Calculated properties

C17H13NO4 [P21]
functional: r2SCAN+rVV10
number of electrons in occupied 2p states per C atom: 2.7
DOS-weighted average of E − E<sub>VBM</sub> over occupied C 2p states: -4.67 eV
number of electrons in occupied 1s states per H atom: 0.7
DOS-weighted average of E − E<sub>VBM</sub> over occupied H 1s states: -5.77 eV
number of electrons in occupied 2p states per O atom: 4.7
DOS-weighted average of E − E<sub>VBM</sub> over occupied O 2p states: -3.03 eV